Computed values

[DFT-HSE06] monoclinic Sb₃AsTe₆ in Cm: calculated least direct gap = 0.53 eV, calculated band gap with spin-orbit coupling = 0.16 eV
[DFT-HSE06] luzonite-type AlGa₃As₄: calculated least direct gap = 1.67 eV, calculated band gap with spin-orbit coupling = 1.55 eV; vs observed: Ga0.75Al0.25As (alloy, F-43m): band gap 1.81 eV (film, 300 K, direct, reflectivity)
[DFT-HSE06] rhombohedral MoSm₆O₁₂ in R3̄ (remark: 4f levels left out): calculated least direct gap = 3.56 eV
[r2SCAN+rVV10] trigonal FeAcN₂ in P3₁21: calculated least direct gap = 1.54 eV, calculated band gap with spin-orbit coupling = 1.34 eV